DFT results

Q: What does ωB97M-V/C-PCM//B3LYP-D4 give for the Ge–H bond-breaking reaction of GeH(SiH3)F–H, a cluster model for SiGe, with HF2⁻(aq) (microsolvated by 3 extra waters, 1 mol/L etchant, associative route) (remark: this method missed its lab check; ωB97M-V's barriers for Ge and SiGe are far above those from measured etch rates)?
A: The free energy of activation ΔG_act (25 °C, max. rise from reactants or any prior minimum) is 119.7 kJ mol⁻¹ and the log10 of the pseudo-first-order Eyring rate constant per bond in s⁻¹ at 25 °C and 1 mol/L etchant is -8.2.

Q: What does rev-vdW-DF2//r2SCAN+rVV10 give for the ligand transfer F* + Si(CH3)4 → CH3* + SiF(CH3)3, which hands CH3 to a top Al atom (originally bonded to 5 F) on α-AlF3(01-12) at its fivefold site (1.92 nm² cell) (remark: not checked against measurements)?
A: The energy of adsorption before the reaction step (negative if bound) is -0.74 eV, the ΔE (separated reactants → separated products) is 1.14 eV, the reaction energy to the adsorbed products, referenced to the separated reactants, excluding desorption is -0.39 eV and the energy change on desorption of the gaseous product is 1.54 eV.

Task: estimate the r2SCAN ΔSCF on r2SCAN+rVV10 geometries result for a surface Al atom (bonded to 5 O, and to F of the adsorbate; 0.9 Å below the adsorbate-free surface's top heavy atom) beside reacted PF5 (split into F4HOP (with OH from the slab, with no bond to the surface) and F (on Al)) on hydroxyl-covered (0001) face of alpha-Al2O3 bearing 15.3 bridged OH groups per square nanometre (θ = 0.73 nm⁻²) (remark: its lab check passed, but had no case like this; other products may be lower).
Answer: Al 2p3/2 relative binding energy (substrate line set to zero) 0.15 eV, Al 2p3/2 initial-state shift vs. the substrate line -0.11 eV and final-state contribution to the Al 2p3/2 core-level shift relative to the substrate peak 0.26 eV

Q: What does HSE06 hybrid DFT give for a Si dangling bond (back-bonded to two Ge and one O) near the HfO2/SiO2/Si0.75Ge0.25(001) interface with Si0.75Ge0.25 strained to Si (0.4 Å into the Si0.75Ge0.25 from interface 4, lower (001) face of Si0.75Ge0.25 against SiO2) (remark: one site in one model)?
A: The total spin moment in charge state +1 is 0.00 μB, the nearest-neighbor distance of the Si atom, to O, charge state +1 is 1.594 Å and the q_IAO(Si), charge state +1 is 0.87 e.

Task: estimate the vdW-DF2 result for SiPh(OMe)3 adsorbed on W(110), with half a layer of O in threefold hollows (2×1) (coverage 0.59 per nm², intact) (remark: not checked against measurements).
Answer: adsorption energy, defined as E(adsorbate/surface) − E(surface) − E(free adsorbate) -1.04 eV

Task: estimate the HSE06-D3(BJ)//r2SCAN+rVV10 with a CCSD(T) cluster correction result for the etch step (*O)2Si(OH)2 + H3PO4(g) → (*O)Si(OH)2(OPO(OH)2) + *OH (H3PO4 breaking the Si-O back bond) on OH-terminated α-quartz SiO2(0001) (geminal silanols, 9.7 OH/nm²) (simulation box with 1.44 nm² in-plane area) (remark: not checked against measurements).
Answer: energy change on adsorption of the intact reactant (negative if bound) -1.00 eV and product energy minus the sum of the isolated reactant energies 0.11 eV

Q: What does r2SCAN on r2SCAN+rVV10 geometries give for a polar o-phase (Pca21) ZrO2 (011) film with 8 layers of metal ions and vacuum on both sides (substitutions of 2 N for 3 O on both sides, 1 per 38 Å² cell on each, polar c-axis) (remark: not checked against measurements; includes the effect of the field from its faces' net charge; it may have no barrier to the lower form; only metastable)?
A: The excess energy normalised to surface area, averaged over both sides, taking the crystal and free NH3 and H2O at 0 K as zero is 3.491 J/m^2 and the formation energy relative to bulk monoclinic P21/c and gas-phase NH3 and H2O at 0 K is 1080.5 meV per cation.

Q: What does PBE0-D3(BJ)//ωB97X-D3(BJ) give for the gas-phase dissociative ionization e⁻ + GeMe3(CH2Ph) → GeMe2(CH2Ph)⁺ + CH3 + 2 e⁻ (remark: not checked against measurements)?
A: The 0 K thermochemical threshold energy is 9.28 eV.

Task: estimate the PBEsol + defect scattering theory result for chlorine displaced off-center from the silicon lattice site in scandium monosilicide in Cmcm (remark: not checked against measurements).
Answer: average residual resistivity per at.% over crystal directions, dilute limit 33.9 μΩ cm per at.%

Q: What does LAK give for BaMo3Se3 in P63/m (r2SCAN structure)?
A: The product of bulk resistivity and electron mean free path for current along a, with constant mean free path is 691 ×10⁻¹⁶ Ω m², the ρ₀λ product along c (constant mean free path approximation) is 15.2 ×10⁻¹⁶ Ω m² and the ρ0λ from the directionally averaged conductivity in the constant-mean-free-path approximation is 43.6 ×10⁻¹⁶ Ω m².

Q: What does r2SCAN ΔSCF give for F on O's site next to a vacancy of O in rutile GeO2 in P42/mnm (charge +1, atom: F with 3 Ge at 1.87 to 2.09 Å, part of the defect) (remark: such values missed their lab check, which had only other elements)?
A: The F 1s core-level shift with respect to F_O in the +1 charge state is -0.54 eV, the initial-state contribution to the F 1s core-level shift relative to substitutional F on the O site in charge state +1 is -0.40 eV and the core-hole screening contribution to the F 1s binding-energy shift with respect to substitutional F_O with charge +1 is -0.14 eV.

Task: estimate the RPBE on r2SCAN geometries result for Ni impurity in zirconium nitride in Fm-3m (chemical potentials bounded by the elemental phases or spontaneous vacancy formation, competing compounds not considered) (remark: not checked against measurements).
Answer: activation energy for interstitial diffusion at equilibrium under Zr-rich conditions, referenced to the most stable site 4.64 eV and activation energy for interstitial diffusion at equilibrium under N-rich conditions, referenced to the most stable site 5.05 eV